Simulation summary

crystal  space group  system  functional  remark  result
orthorhombic Ga7P3As3Sb  Imm2, orthorhombic  -  PET-OMAD-S (machine-learned potential)  -  lowest q = 0 optical phonon frequency ν_opt (minus sign if imaginary) 43.84 cm⁻¹
tetragonal CaCu2O2  I4_1/amd, tetragonal  -  PBEsol  -  static εr 23
tetragonal Y3Si2C2  I4/mmm, tetragonal  in the U3Si2C2 lattice  HISS  doubtful: it relaxed to a cell whose proportions differ from the given one's by over 8%  density of states within about 0.2 eV of the Fermi energy 0.423 states/eV per atom
InAl3P4  Amm2  -2% biaxial strain in the (100) plane  GFN1-xTB (tight binding)  -  volume 22 Å3/atom
V2S3  R-3c  -  MACE-MPA-0 (machine-learned potential)  -  volume 16 Å3/atom
Ag4Ge2S4TeSe  Cm  -2% biaxial strain in the (001) plane  HSE06  -  theoretical direct band gap 1.473 eV
trigonal ordered Ga0.875Al0.125Te0.125Se0.875  P3m1, trigonal  -0.5% [1-100] uniaxial strain  BEEF-vdW  -  theoretical direct band gap 0.670 eV
orthorhombic RbScGaF7  Amm2, orthorhombic  -  HSE06  -  E_onset (α = 10 μm⁻¹) 8.602 eV; reflectance (589 nm) 3.776 %; index of refraction n for 589 nm light 1.482; Im(ñ) at 589 nm 0.000; index of refraction n for 193 nm light 1.596; Im(ñ) at 193 nm 0.000
CdSn4Se5  I4/m  at 1.5 GPa  LAK  -  theoretical direct band gap 0.888 eV
cubic SrVO3  Pm-3m  +2.25% shear strain between [110] and [001]  LDA  doubtful: the k-mesh, or the interpolation on it, may be too coarse  total magnetic moment per atom 0.1 Bohr magnetons per atom
rhombohedral BiOF  R-3m, rhombohedral  +3% shear deformation between [1-100] and [0001]  HSE06+D3  -  mean distance to the closest neighbouring atom 2.299 Å; shortest F–neighbor distance in the first coordination shell 2.478 Å; first-shell F bond distance (max.) 3.037 Å
Sn5GeSi4  Cm  -  optPBE-vdW  doubtful: it includes the strain energy of another functional's geometry  enthalpy of formation 0.1 eV atom⁻¹
trigonal Fe6CN2  P-31m, trigonal  -  optB88-vdW  -  total magnetic moment per atom 0.9 Bohr magnetons per atom
monoclinic ordered Al1.5Ga0.5Se3  Cm, monoclinic  under biaxial strain of -1.5% in the (001) plane  HSE06  -  theoretical direct band gap 2.861 eV; harmonic average of the effective mass of holes over crystal directions 0.489 m_e; energy relative to the unstrained structure 2.826 meV atom⁻¹; average in-plane stress (σxx + σyy)/2 (tensile > 0) -1.028 GPa
monoclinic FeWSe4  P2/c, monoclinic  -  PET-OMat-S (machine-learned potential)  -  enthalpy of formation -0.2 eV atom⁻¹
tetragonal SrCoSn2Ge  I4mm, tetragonal  -  PBEsol+DMFT  -  largest screened d-shell local moment in the paramagnetic phase 0.115 μB; highest instantaneous on-site magnetic moment of the d electrons 1.352 μB; quasiparticle mass renormalisation 1.178
Sn3Ge7Pb6  R3m  -  mBEEF  -  density of states within about 0.4 eV of the Fermi energy 0.180 states/eV per atom
stannite Cu2HgGeS4  -  under biaxial strain of +1% in the (100) plane  PBEsol  -  energy relative to the unstrained structure 0.872 meV atom⁻¹; average in-plane stress (σxx + σyy)/2 (tensile > 0) 0.760 GPa
monoclinic C20H8S2  P2_1/c, monoclinic  pressure: 3 GPa  r²SCAN+D3(BJ)  without LO-TO splitting  ω_max(Γ) 3249 cm⁻¹
orthorhombic Na2UO4  Pbam, orthorhombic  +1.5% shear deformation between [010] and [100]  DD-r²SCANH+SOC  -  theoretical Eg 4.8 eV
orthorhombic Ir6LiAl5  Cmmm, orthorhombic  +0.5% [001] uniaxial strain  r2SCAN  -  density of states within about 0.4 eV of the Fermi energy 0.184 states/eV per atom; uniaxial stress (tension positive) 1.693 GPa
trigonal In4Ga2P3As3  P3m1, trigonal  -  r²SCAN0  -  theoretical direct band gap 1.665 eV
monoclinic CdGeI4  C2/m, monoclinic  -  LDA  doubtful  harmonic average of the effective mass of holes over crystal directions 0.816 m_e
trigonal ordered MgS0.625Se0.25Te0.125  P3m1, trigonal  -  PBEsol  -  enthalpy of formation -1.3 eV atom⁻¹